DFT results

compound & symmetry & functional & excess enthalpy over a mechanical mixture of Amm2 InGa2AlSb4 and Amm2 InGa2AlAs4 [meV per atom] \\
\hline
InGa2AlSb2As2 & Amm2, No. 38 & LDA & 29.11 \\